First-principles data

Mg₂ScVO₆ (space group #146)
functional: DFT-PBEsol
elastic constant C33: 221.9 GPa
elastic constant C44: 65.17 GPa
isotropic Poisson ratio (VRH): 0.285
longitudinal sound velocity vl (polycrystalline): 8.017 km/s
transverse wave speed cT in a polycrystalline solid: 4.398 km/s
Debye temperature from elastic wave velocities: 669.9 K